{"compound": "Sr2CuTeO6", "space_group": "I4/m", "system": "+2.4% biaxial strain in the (001) plane", "method": "DFT-PBEsol", "magnetic moment per atom [μB/atom]": 0.10}
{"compound": "Ni", "space_group": "Im-3m", "method": "PW91", "magnetic moment per atom [μB/atom]": 0.51, "measured": "Ni (bcc, Im-3m): saturation moment per atom 0.52 μB (film, grown on GaAs(100), thickness up to 3.5 nm)"}
{"compound": "K2Fe2Nb4O13", "space_group": "C2/m", "method": "PBE+U", "magnetic moment per atom [μB/atom]": 0.38}
{"compound": "Pb2FeTaO6", "space_group": "Fm-3m", "system": "+3% uniaxial strain along [111], other dimensions held", "method": "r2SCAN0", "remark": "not the ground state", "magnetic moment per atom [μB/atom]": 0.50}
{"compound": "EuNiAl4", "space_group": "P21/m", "method": "PBE+U", "magnetic moment per atom [μB/atom]": 0.00}
{"compound": "YFe4Al8", "space_group": "I4/mmm", "system": "+1.6% biaxial strain in the (001) plane", "method": "DFT-PBEsol", "magnetic moment per atom [μB/atom]": 0.41}
{"compound": "LiCu2VO3", "space_group": "Pnnm", "method": "DFT (r2SCAN)", "magnetic moment per atom [μB/atom]": 0.00}
{"compound": "Rb2CoNi3F10", "space_group": "P-1", "method": "DFT (r2SCAN)", "magnetic moment per atom [μB/atom]": 0.56}